Calculated properties

Formula, Space group, Case, Method, Remark, Result
HfSnO4, No. 65, aluminum-for-tin substitution, DFT-HSE06, further charges may be stable, donor level (+/0) above Ev 0.56 eV; donor level (+/0) below Ec 3.56 eV; acceptor level (0/-) above Ev 0.61 eV; acceptor level (0/-) below Ec 3.51 eV
Ba2SiSe4, No. 11, "potassium-for-barium substitution, site 2e at 0.3 0.25 0.58", r2SCAN+rVV10 with HSE06 band edges, further charges may be stable, number of unpaired spins in charge state 0 1; number of unpaired spins in charge state -1 0.00
NdMnGeH, P4/nmm, "(102) surface, ending in MnH over Ge", DFT-r2SCAN, -, specific surface energy 1.15 J/m²
LuNi2O4, No. 227, "(311) face, terminated by 3 O over O and, on the other side, terminated by Ni over 3 O", DFT-r2SCAN, -, average surface energy 1.17 J/m²; half the trace of the mean surface stress tensor (tensile positive) 2.5 N/m
Cs2NaErCl6, Fm-3m, Zr on Er's site, r2SCAN+rVV10 with HSE06 band edges, 4f levels left out, donor level (+/0) above Ev 4.13 eV; donor level (+/0) below Ec 2.58 eV; acceptor level (0/-) above Ev 5.60 eV; acceptor level (0/-) below Ec 1.12 eV
Gd4Hf3O12, No. 2, "(01-2) face, terminated by 2 O over O", DFT-r2SCAN, -, energy of filled surface states above the top of the valence band 0.46 eV; unoccupied surface-state position below the conduction band edge 0.17 eV; mean tensile surface stress (τ11 + τ22)/2 1.8 N/m
β-CaAlF5, -, "(011) face, terminated by F over 2 F and Al, from the bulk band edges", DFT-r2SCAN, -, valence band maximum below the vacuum level 9.08 eV
TaSe3, No. 11, "(001) face, terminated by Se over Se and Se", r2SCAN+rVV10, -, mean tensile surface stress (τ11 + τ22)/2 0.6 N/m